Computed values

tetragonal HfZrSi<sub>2</sub>O<sub>8</sub> (I-4m2), Bi-on-Si substitution (BiSi) (site 1 of 2), on 1 of 6 sublattice sites
functional: DFT-PBEsol
calculated widest gap near the Fermi level: 2.669 eV
calculated gap between filled and empty levels: 0.490 eV

InP, (110) face, film 10.5 angstroms in thickness
functional: HSE06@PBE
calculated band gap: 1.66 eV
measured: bulk InP (zincblende, F-43m): band gap = 1.42 eV (direct)

LiTlGe (P63mc), (10-10) surface, 11.7 Å film
functional: DFT-PBEsol
surface energy: 0.52 J/m²

cubic NbMn<sub>2</sub>Al (Fm-3m), neutral Mn-on-Al antisite defect (MnAl), calculated in a cell of 32 atoms
functional: DFT-PBE
remark: doubtful
density of states within about 0.4 eV of the Fermi level: 0.837 states/eV per atom
spin polarisation near the Fermi level: -52.20 %
net spin moment of the cell: 15.78 μB
largest spin moment on one atom: 1.325 μB

W2S3Se (Pm)
functional: rev-vdW-DF2
lattice constant a: 5.547 Å
lattice constant b: 3.206 Å
lattice constant c: 6.565 Å
density: 8.042 g/cm³
mean distance to the nearest neighbour: 2.436 Å
β of the conventional cell: 106.3 °

CdZn2Te3 (I-4m2), (100) surface, 4.4 Å film
functional: HSE06@PBE
calculated smallest direct gap: 2.861 eV

monoclinic WVS4 (C2/m)
functional: optB88-vdW
density of states within about 0.4 eV of the Fermi level: 0.449 states/eV per atom

SnPt<sub>2</sub>S<sub>2</sub>Te<sub>3</sub>Se, 2D sheet
functional: DFT-HSE06
remark: doubtful
ionization energy: 5.80 eV

monoclinic Pb<sub>6</sub>SSe<sub>2</sub>Te<sub>3</sub> (C2/m)
functional: PET-OMat-S (machine-learned potential)
volume: 32.1 Å³ per atom

hexagonal ZrTaN<sub>2</sub> (P-6m2), neutral Ta-on-Zr antisite defect (TaZr), supercell size: 36 atoms, reference: pure elements
functional: revPBE
remark: doubtful: it includes the strain energy of another functional's geometry
formation energy: 1.17 eV

HfZr2TiS6O2 (C2)
functional: DFT-PBE
remark: doubtful: it includes the strain energy of another functional's geometry
energy of mixing from HfZr2TiO8 and HfZr2TiS8 in the C222 structure: 181.9 meV/atom

zinc-blende GaN (F-43m), (110) face, film 11.1 angstroms in thickness
functional: MS2
remark: doubtful: it includes the strain energy of another functional's geometry
surface energy: 2.08 J/m²